Compound & Space group & System & Functional & Remark & Substitution energy [eV] \\
\hline
Si4Ge3Sn & R3m & Mg substituting for Sn, 1 in 4 & PBE & - & 0.73 \\
CdCl2 & - & selenium atom occupying a chlorine lattice site in a sheet, on 1 of 24 sublattice sites & PBEsol & - & 2.68 \\
CN3NbTi3 & R3m, rhombohedral & molybdenum atom occupying a titanium lattice site (site 1 of 3), on 1 of 12 sublattice sites & r2SCAN & doubtful: it includes the strain energy of another functional's geometry & 3.16 \\
SeSn2Te & R-3m, rhombohedral & bismuth atom occupying a tin lattice site, on 1 of 14 sublattice sites & PBE & - & 0.79 \\